DFT results

Task: estimate the DFT-r2SCAN result for HfZr2TiSi4 (Pmm2) (at 3 GPa).
Answer: cell parameter a 3.755 Å, unit-cell parameter b 7.536 Å, lattice parameter c 4.756 Å, density ρ 6.431 g cm⁻³, mean nearest-neighbour distance 2.654 Å and minimum distance from Hf to its nearest neighbors 2.747 Å

Q: What does DFT-PBEsol give for calcium titanium vanadium oxide (Ca₂TiVO₆) (P4/mmm) (at 4.5 GPa)?
A: The cell parameter a is 3.769 Å, the lattice parameter c is 7.556 Å, the density ρ is 4.254 g cm⁻³, the mean nearest-neighbour distance is 2.034 Å, the minimum distance from Ti to its nearest neighbors is 1.884 Å and the d_max from Ti to its first coordination shell is 1.917 Å.

Q: What does PBE+D3(BJ) give for Sn3S2Se4 (C2/m) (+0.5% biaxial strain in the (100) plane)?
A: The cell parameter a is 13.50 Å, the unit-cell parameter b is 3.801 Å, the lattice parameter c is 8.905 Å, the density ρ is 5.512 g cm⁻³, the mean nearest-neighbour distance is 2.650 Å and the minimum distance from Sn to its nearest neighbors is 2.598 Å.

Task: estimate the PBE+U result for NiBa₂OF₅ (C2/c).
Answer: cell parameter a 8.179 Å, unit-cell parameter b 8.412 Å, lattice parameter c 8.155 Å and angle β between the conventional lattice vectors a and c 90.10 deg

Task: estimate the DFT-PBEsol result for intermetallic NbW₄ (Fmmm) (-1% uniaxial strain along [010]).
Answer: cell parameter a 3.175 Å, unit-cell parameter b 4.440 Å, lattice parameter c 22.61 Å, density ρ 17.25 g cm⁻³, mean nearest-neighbour distance 2.730 Å and minimum distance from Nb to its nearest neighbors 2.730 Å

Q: What does rev-vdW-DF2 give for GeBi₂Sb₂Te₇ (P3m1) (-2.4% biaxial strain in the (0001) plane)?
A: The cell parameter a is 4.243 Å, the lattice parameter c is 24.45 Å, the density ρ is 7.088 g cm⁻³, the mean nearest-neighbour distance is 3.030 Å, the minimum distance from Te to its nearest neighbors is 2.982 Å and the d_max from Te to its first coordination shell is 3.257 Å.

Task: estimate the rev-vdW-DF2 result for TiPtSe2Te2 (P-3m1) (at 4 GPa).
Answer: cell parameter a 3.759 Å, lattice parameter c 10.97 Å, density ρ 8.120 g cm⁻³, mean nearest-neighbour distance 2.625 Å, minimum distance from Te to its nearest neighbors 2.649 Å and d_max from Te to its first coordination shell 2.649 Å

Task: estimate the DFT-PBE result for tantalum molybdenum nitride (TaMoN₂) (P6̄m2) (at 4 GPa).
Answer: cell parameter a 2.902 Å, lattice parameter c 11.35 Å, density ρ 12.23 g cm⁻³, mean nearest-neighbour distance 2.188 Å, minimum distance from Ta to its nearest neighbors 2.201 Å and d_max from Ta to its first coordination shell 2.225 Å